Computed values

tetragonal Cs₂ThI₄Br₂ (#139) by DFT-HSE06 -> ρ 4.414 g/cc, mean nearest-neighbor separation 3.242 Å, lattice parameter along the a axis 8.685 Å, c lattice constant 11.62 Å, average nearest-neighbor distance for iodine atoms 3.079 Å, average nearest-neighbor distance for bromine atoms 2.803 Å
trigonal Y₃Sb₂Se(11-20) surface (#164), 8.5 Å film by r2SCAN+D3(BJ)-ATM (remark: doubtful: it includes the strain energy of another functional's geometry) -> E_surf 1.17 J m⁻²